Calculations on the reaction S-S + HF → S-F + H-S of one molecule with one S-S bond in amorphous-phase GeS<sub>2</sub> (at one 2.05 Å bond picked for a low transition state and as typical, with the attacked S bonded to 1 S and 1 Ge, and the leaving S to 1 S and 1 Ge at an angle of 100° to the bond, with the molecule beside it, before it reacts) with r2SCAN+rVV10 (remark: a learned potential made the glass) yield a Bader charge on S at the site of attack of -0.31 e, an atoms-in-molecules (AIM) net charge of the leaving sulfur of -0.32 e, a partial charge (Bader) on the molecule's F of -0.79 e and a Bader charge q(H) of the transferred atom of 0.73 e.